DFT results

Q: What does DFT-LDA give for tetragonal PbB2Se4(100) surface (I422) (14.8 Å film)?
A: The E_vac − E_CBM is 4.22 eV.

Q: What does GGA-PBEsol give for monoclinic ordered YSc0.5Ga0.5N2(010) surface (C2/m) (8.1 Å film)?
A: The E_vac − E_CBM is 2.74 eV.

Task: estimate the HSE12s result for trigonal Mg2SrP2(11-20) surface (P-3m1) (10.7 Å film).
Answer: E_vac − E_CBM 2.66 eV

Q: What does HSE06+D3 give for a 2D sheet of monoclinic Hf3S2Se3Te (Cm) (1 layer)?
A: The E_vac − E_CBM is 4.73 eV.

Task: estimate the MS1 result for tetragonal GaTlSe2(100) surface (I4/mcm) (11.9 Å film).
Answer: E_vac − E_CBM 5.02 eV

Task: estimate the HSE result for tetragonal ordered Ga0.4Al0.6As0.6Sb0.4(100) surface (I-4m2) (4.2 Å film).
Answer: E_vac − E_CBM 3.54 eV

Q: What does SCAN give for a sheet of GeP?
A: The E_vac − E_CBM is 4.45 eV.

Task: estimate the EV93 result for monoclinic Sc4GeO8(110) surface (C2/m) (8.9 Å film).
Answer: E_vac − E_CBM 1.82 eV